First-principles data

crystal  case  functional  remark  ΔH_f (E_F = E_VBM + E_g/2) [eV]  favored charge state for the Fermi level at the gap center [e]
ZB indium(III) arsenide  selenium incorporated on the arsenic sublattice (SeAs), with the pure elements as reservoirs  rev-vdW-DF2 with HSE06 band edges  not checked against measurements  -0.84  1